When the (0 0 1) face of pyrite-type PtN₂ (7.2 Å film) is calculated with r2SCAN, the surface energy is -0.67 J/m2.
When the (1 1 0) face of orthorhombic RhIr₅ (Amm2, orthorhombic) (3.5 Å film) is calculated with PBEsol, the surface energy is 3.02 J/m2.
When the (1 0 1) face of tetragonal Zn₅Zr₄Ca (P4/mmm, tetragonal) (6.6 Å film) is calculated with PBEsol, the surface energy is 1.77 J/m2.
When the (10-10) face of trigonal Co₃Mn₂Ge (P-3m1, trigonal) (10.4 Å film) is calculated with r2SCAN (remark: doubtful: it includes the strain energy of another functional's geometry), the surface energy is 2.52 J/m2.
We ran PBEsol on the (1 1 0) face of tetragonal Ni₄Pt₄CoFe (P4mm, tetragonal) (3.8 Å film) and found that its surface energy is 2.45 J/m2.
We ran PET-MAD-S 1.6 (machine-learned potential) on the (0 1 0) face of monoclinic ZrCu₂Tl₂S₄ (C2/m, monoclinic) (7.4 Å film) and found that its surface energy is 0.46 J/m2.
When the (110) surface of Bi2Ti2O7 (C2/m) (11.2 Å film) is calculated with LDA (remark: doubtful: it includes the strain energy of another functional's geometry), the surface energy is 0.71 J/m2.
We ran r2SCAN on the (1 0 0) face of tetragonal OsCs₂O₂Cl₄ (I4/mmm, tetragonal) (10.8 Å film) and found that its surface energy is 0.12 J/m2.
When the (0 0 1) face of monoclinic AuCsSe₂S (C2/c, monoclinic) (10.6 Å film) is calculated with PBEsol, the surface energy is 0.12 J/m2.
When the (010) surface of Y2GeAs (Cmcm) (11.1 Å film) is calculated with PBEsol, the surface energy is 0.90 J/m2.
When the (11-20) surface of LaPt2PdSi2 (P-3m1) (10.5 Å film) is calculated with HSE06 (remark: doubtful: it includes the strain energy of another functional's geometry), the surface energy is 1.48 J/m2.
We ran AM05 on the (1 0 0) face of tetragonal Zn₂HgSSe₂ (I-4m2, tetragonal) (6.0 Å film) and found that its surface energy is 0.39 J/m2.